Task: estimate the r2SCAN meta-GGA result for monoclinic NiGeTe (space group P21/c).
Answer: real part ε1 of the complex permittivity for 633 nm light 11 and imaginary part of the dielectric function at 633 nm 32